Task: estimate the MACE-MPA-0 (machine-learned potential) result for ScRh2NiB in P4/mmm (ε_biax = -3% in the (110) plane).
Answer: lowest optical phonon frequency at Γ (imaginary shown as negative) 71.36 cm^-1

Q: What does DFT-PBEsol give for SrMoF6 in P312 (+1.6% equibiaxial strain in (11-20), other strain components zero)?
A: The net magnetic moment μ is 0.25 μB per atom.

Task: estimate the HSE06+D3(BJ) result for ZrSnTe4 in P3m1.
Answer: calculated bandgap energy 0.00 eV

Task: estimate the r²SCAN+D3(BJ) result for ZrMoS3Te in P3m1 (at p = 4 GPa).
Answer: D(E) averaged from about 0.2 eV below to about 0.2 eV above EF 0.296 states/eV per atom, spin polarization near the Fermi level 41.87 % and max. atomic spin moment ms 0.331 μ_B

Q: What does MACE-MPA-0 (machine-learned potential) give for GeSi3 in Pmmn (ε_biax = +3% in the (001) plane)?
A: The volume per atom is 21.7 Å³ per atom.

Task: estimate the PET-OMAD-S (machine-learned potential) result for AuPdSn in F-43m (remark: without LO-TO splitting).
Answer: highest phonon wavenumber at q = 0 (without LO–TO splitting) 163 cm^-1

Task: estimate the DFT (r2SCAN) result for Zn3S2Se in Immm.
Answer: D(E) averaged from about 0.2 eV below to about 0.2 eV above EF 0.098 states/eV per atom

Q: What does PET-MAD-S 1.6 (machine-learned potential) give for Be2Cd3SSe4 in Imm2?
A: The compression modulus is 57 GPa.

Task: estimate the PET-OMat-S (machine-learned potential) result for BaPt2P4 in Immm.
Answer: compression modulus 97 GPa

Q: What does evGW0@r²SCAN give for KCdPO4 in I-4?
A: The calculated lowest direct band-gap energy E_dir is 6.707 eV.

Q: What does MACE-MPA-0+D3(BJ) (machine-learned potential) give for ThOsH6 in R-3m (ε_biax = +1% in the (10-10) plane)?
A: The E(ε) − E(0) is 1.248 meV atom⁻¹ and the mean in-plane stress σ∥ (positive = tensile) is 2.325 GPa.

Task: estimate the TASK result for LaLu3Te4F4 in Imm2.
Answer: direction-averaged hole mass mh (harmonic mean) 0.446 m_0

Q: What does HSEsol give for K2VI3F in Immm?
A: The calculated bandgap energy is 2.54 eV.

Q: What does DFT (LDA) give for zinc orthovanadate (Zn3V2O8) in P-1?
A: The volume per atom is 11.8 Å³ per atom.

Task: estimate the DFT (r2SCAN) result for SrCd4Se2S3 in Immm.
Answer: direction-averaged hole mass mh (harmonic mean) 0.491 m_0

Task: estimate the r²SCAN+D3(BJ)-ATM result for ScZn2BiO6 in R3 (remark: doubtful).
Answer: direction-averaged hole mass mh (harmonic mean) 3.388 m_0

Task: estimate the SevenNet-0 (machine-learned potential) result for Sc3Ru2Au in P4/mmm.
Answer: C44 34.95 GPa, Hill-averaged Poisson ratio 0.392, longitudinal sound velocity vl (polycrystalline) 4.709 km/s, isotropic aggregate VS 1.985 km/s and Debye temperature (elastic) 256.6 K

Q: What does DFT (r2SCAN) give for La3ZnN3 in P4/mmm?
A: The volume per atom is 18.2 Å³ per atom.

Task: estimate the PET-MAD-S 1.6+D3(BJ) (machine-learned potential) result for KCuH2 in I-42d.
Answer: volume per atom 12.9 Å³ per atom

Q: What does GW (G0W0 from r²SCAN) give for sodium yttrium sulfide (NaYS2) in R-3m?
A: The calculated lowest direct band-gap energy E_dir is 4.775 eV.

Task: estimate the DFT (r2SCAN) result for Hf3Ti2In in Cmmm.
Answer: distance from Ti to its farthest first-shell neighbor 3.179 Å

Q: What does DFT-PBEsol give for SnPb2CGe2 in I-4m2 (+1.8% shear strain between [001] and [110])?
A: The D(E) averaged from about 0.2 eV below to about 0.2 eV above EF is 0.293 states/eV per atom, the E(ε) − E(0) is 0.810 meV atom⁻¹ and the shear component of the stress tensor is 0.556 GPa.

Q: What does N12 give for NaRhSSe in R3m?
A: The ΔHf is -0.62 eV/atom.

Task: estimate the DFT-PBEsol result for Ca4N2ClI in R-3m (ε_biax = +2.4% in the (11-20) plane).
Answer: volume per atom 21.0 Å³ per atom

Task: estimate the r²SCAN+D3(BJ) result for BaCaMg4Sb2Bi2 in Cm (remark: doubtful).
Answer: average electron effective mass 0.33 m_0

Q: What does DFT-PBEsol give for Zr2GeAsTe2 in P-4m2?
A: The D(E) averaged from about 0.2 eV below to about 0.2 eV above EF is 0.312 states/eV per atom.

Q: What does PET-OMat-S (machine-learned potential) give for AlBSb2 in Pmn2_1?
A: The volume per atom is 23.8 Å³ per atom.

Task: estimate the DFT (r2SCAN) result for NbMoN2 in Pmc21.
Answer: calculated bandgap energy 0.00 eV

Task: estimate the DFT (r2SCAN) result for Ru2CoPtNi2Al6 in I4mm.
Answer: D_calc 7.991 g/cm³, mean distance to the closest neighbouring atom 2.524 Å, lattice parameter a 4.220 Å, c-axis lattice parameter 17.16 Å, mean interatomic distance between platinum and its 14 nearest neighbouring atoms 2.740 Å and mean interatomic distance between cobalt and its 14 nearest neighbouring atoms 2.737 Å

Task: estimate the DFT (r2SCAN) result for NbVB8 in C2/m (at p = 12 GPa) (remark: without LO-TO splitting).
Answer: highest phonon wavenumber at q = 0 (without LO–TO splitting) 934 cm^-1

Task: estimate the hybrid DFT (HSE06) result for TaW2MoN4 in Pmm2.
Answer: D(E) averaged from about 0.2 eV below to about 0.2 eV above EF 0.339 states/eV per atom

Q: What does DFT (r2SCAN) give for chalcopyrite cadmium germanium phosphide in I-42d (-3% equibiaxial strain in (110), other strain components zero)?
A: The E(ε) − E(0) is 23.53 meV atom⁻¹ and the mean in-plane stress σ∥ (positive = tensile) is -5.960 GPa.